Calculated properties

a-HfO₂ slab with 6.7 surface OH per nm², reaction O-H* + Hf(NMe2)4 → O-Hf(NMe2)3* + HNMe2 (Hf(NMe2)4 = tetrakis(dimethylamido)hafnium) at a full inhibitor layer of FC6H4NH2 (bound by FC6H4NH2 + OH* → C6H5NF* + H2O; 3.3 per nm²), less one molecule per cell,, 1.19 nm² periodic slab, gas held at 10 Pa | transition-state theory on ωB97M-V//r²SCAN+rVV10 (remark: not checked against measurements; one patch of a glass that a learned potential made; with estimated vibrations) | Arrhenius activation energy Ea with the adsorbed state as initial state, T = 250 °C: 0.66 eV | base-10 logarithm of the unimolecular rate constant from the adsorbed state in s⁻¹ at 250 °C: 2.8 | log kb (base 10, backward reaction, s⁻¹) at 250 °C: 4.5 | log10 of the reaction probability at 250 °C: -4.9
methylated amorphous SiO₂ with 2.8 Si-CH₃/nm² and 1.4 OH/nm² (model of SiOCH), reaction CoCp(CO)2 → Co(C5H5)(CO)* + CO (CoCp(CO)2 = dicarbonyl(cyclopentadienyl)cobalt) at a full inhibitor layer of acetic acid (bound by AcOH + OH* → C2H3O2* + H2O; 0.7 per nm²), 1.45 nm² periodic slab, gas held at 10 Pa | transition-state theory on rev-vdW-DF2//r²SCAN+rVV10 (remark: not checked against measurements; one patch of a glass that a learned potential made; the slab may have a lower form; with estimated vibrations) | Arrhenius activation energy Ea with the adsorbed state as initial state, T = 250 °C: 2.12 eV | base-10 logarithm of the unimolecular rate constant from the adsorbed state in s⁻¹ at 250 °C: -7.9 | log kb (base 10, backward reaction, s⁻¹) at 250 °C: 11.1 | log10 of the reaction probability at 250 °C: -20.6
bare Cu(111) slab, reaction [C3H3N2]* + Ru(tmm)(CO)3 → [C3H3N2]Ru(tmm)(CO)2* + CO (Ru(tmm)(CO)3 = tricarbonyl(trimethylenemethane)ruthenium) at a full inhibitor layer of imidazole (bound by imidazole → C3H3N2* + ½ H2; 6.1 per nm²), less one molecule per cell,, 1.48 nm² periodic slab, gas held at 10 Pa | transition-state theory on rev-vdW-DF2//r²SCAN+rVV10 (remark: not checked against measurements; a higher saddle may lie on the way; a spectator ligand has slipped on or left its metal; an unconfirmed saddle; with estimated vibrations) | Arrhenius activation energy Ea with the adsorbed state as initial state, T = 250 °C: 2.33 eV | base-10 logarithm of the unimolecular rate constant from the adsorbed state in s⁻¹ at 250 °C: -9.9 | log kb (base 10, backward reaction, s⁻¹) at 250 °C: 2.3 | log10 of the reaction probability at 250 °C: -24.0
pristine TiN(100), reaction [C4H9S]* + RuCpEt(CO)2 → [C4H9S]Ru(C5H5)Et(CO)* + CO (RuCpEt(CO)2 = dicarbonyl(cyclopentadienyl)(ethyl)ruthenium) at a full inhibitor layer of butanethiol (bound by BuSH → C4H9S* + ½ H2; 5.6 per nm²), 1.78 nm² periodic slab, gas held at 10 Pa | transition-state theory on rev-vdW-DF2//r²SCAN+rVV10 (remark: not checked against measurements; from a constrained structure, not a true saddle; its electronic state is in doubt; the reference layer relaxed to a lower form; with estimated vibrations) | Arrhenius activation energy Ea with the adsorbed state as initial state, T = 250 °C: 5.56 eV | base-10 logarithm of the unimolecular rate constant from the adsorbed state in s⁻¹ at 250 °C: -41.6
bare W(110) slab, reaction Mo(NMe2)4 → C8H23MoN4* + H* (by C-H scission; Mo(NMe2)4 = tetrakis(dimethylamido)molybdenum) at a full inhibitor layer of butanethiol (bound by BuSH → C4H9S* + ½ H2; 6.1 per nm²), less one molecule per cell,, 1.48 nm² periodic slab, gas held at 10 Pa | transition-state theory on rev-vdW-DF2//r²SCAN+rVV10 (remark: not checked against measurements; from a constrained structure, not a true saddle; the reference layer relaxed to a lower form; with estimated vibrations) | Arrhenius activation energy Ea with the adsorbed state as initial state, T = 250 °C: 4.36 eV | base-10 logarithm of the unimolecular rate constant from the adsorbed state in s⁻¹ at 250 °C: -33.4 | log10 of the reaction probability at 250 °C: -48.3
bare Ru(0001) slab, reaction [C4H10O3P]H* + HfCl4 → [C4H10O3P]HfCl3* + HCl at a full inhibitor layer of butylphosphonic acid (bound by BuPO3H2 → PC4H10O3* + ½ H2; 5.7 per nm²), less one molecule per cell,, 1.57 nm² periodic slab, gas held at 10 Pa | transition-state theory on r²SCAN+rVV10 (remark: not checked against measurements; a higher saddle may lie on the way; from a constrained structure, not a true saddle; the reference layer relaxed to a lower form; the top may be a constrained point on the way into the layer; with estimated vibrations) | Arrhenius activation energy Ea with the adsorbed state as initial state, T = 250 °C: 0.73 eV | log10 A (s⁻¹), reaction from the adsorbed state, 250 °C: 12.4 | base-10 logarithm of the unimolecular rate constant from the adsorbed state in s⁻¹ at 250 °C: 5.3 | log kb (base 10, backward reaction, s⁻¹) at 250 °C: -9.3 | log10 of the reaction probability at 250 °C: -9.0
β-Si₃N₄(0001) surface terminated with 6.0 OH nm⁻² and 6.0 NH nm⁻², reaction Mo(PhEt)2 → Mo(PhEt)* + PhEt (Mo(PhEt)2 = bis(ethylbenzene)molybdenum), 1.50 nm² periodic slab, gas held at 10 Pa | transition-state theory on r²SCAN+rVV10 (remark: this method missed its lab check on sticking probabilities; a higher saddle may lie on the way; a lower path may exist; an upper limit; the slab has a lower form; with estimated vibrations) | Arrhenius activation energy Ea with the adsorbed state as initial state, T = 250 °C: 2.18 eV | log10 A (s⁻¹), reaction from the adsorbed state, 250 °C: 12.8 | base-10 logarithm of the unimolecular rate constant from the adsorbed state in s⁻¹ at 250 °C: -8.2 | log10 of the reaction probability at 250 °C: -18.7